Computed values

We ran DFT-PBE on Ni4Ta3 in R-3 and found that its density is 13.14 g cm⁻³, its mean distance to the closest neighbouring atom is 2.477 Å, its a is 11.58 Å, its lattice constant c is 5.079 Å and its avg. NN distance at the Ta site (10 neighbors) is 2.673 Å.

We ran DFT-PBEsol on SnSi3O8 in R3m and found that its density is 2.322 g cm⁻³, its mean distance to the closest neighbouring atom is 1.641 Å, its a is 5.459 Å, its lattice constant c is 27.51 Å and its avg. NN distance at the Sn site (4 neighbors) is 1.878 Å.

We ran DFT-PBEsol on Pt6FeMn in P4/mmm and found that its density is 18.34 g cm⁻³, its mean distance to the closest neighbouring atom is 2.727 Å, its a is 3.871 Å, its lattice constant c is 7.739 Å and its avg. NN distance at the Pt site (12 neighbors) is 2.737 Å.

When Al2O3 in R3m is calculated with DFT-PBE, the density is 3.657 g cm⁻³, the mean distance to the closest neighbouring atom is 1.880 Å, the a is 3.030 Å, the lattice constant c is 17.46 Å and the minimum distance from Al to any other atom is 1.750 Å. When Al2O3 (corundum, R-3c) is measured, the density is 3.98 g/cm³.

When Ga2ScBN4 in Pm is calculated with DFT-PBE, the density is 4.786 g cm⁻³, the mean distance to the closest neighbouring atom is 1.776 Å, the a is 5.055 Å, the cell length b is 3.166 Å, the lattice constant c is 5.450 Å and the angle between the a and c axes of the conventional cell is 91.86 deg.

We ran DFT-PBEsol on fluorite-type silicon(IV) oxide in Fm-3m and found that its density is 4.269 g cm⁻³, its mean distance to the closest neighbouring atom is 1.965 Å, its a is 4.538 Å and its minimum distance from Si to any other atom is 1.965 Å. As measured, SiO2 (α-tridymite) has a density of 2.26 g/cm³.

We ran rev-vdW-DF2 on Ge2Sc2STe4 in R3m and found that its density is 5.234 g cm⁻³, its mean distance to the closest neighbouring atom is 2.775 Å, its a is 4.019 Å, its lattice constant c is 52.91 Å and its avg. NN distance at the Sc site (6 neighbors) is 2.916 Å.

When Hf6O in P-31m is calculated with DFT-PBEsol, the density is 13.68 g cm⁻³, the mean distance to the closest neighbouring atom is 2.239 Å, the a is 5.491 Å, the lattice constant c is 5.053 Å and the average Hf-site bond length (first coordination sphere) is 2.239 Å.